Simulation summary

At the HSE06 ΔSCF on r2SCAN+rVV10 geometries level, a C atom (in C8H22HfN3; bonded to 2 H, N and C; one of 4 alike) of the adsorbed product of the step O-Hf(NEt2)3* + NH3 → O-Hf(NH2)(NEt2)2* + HNEt2 (earlier: Hf(NEt2)4 binds at O-H and loses NEt2 as HNEt2) on low-cristobalite SiO2 (101) facet terminated by single silanols at 4.9/nm² (coverage 0.61 × 10¹⁴ cm⁻²) (remark: not checked against measurements; the product may have lower forms) shows a core-level C 1s binding-energy shift (relative to C bonded to 2 H, N and C in gaseous Hf(NEt2)4, a mean over 8 such atoms) of 0.07 eV.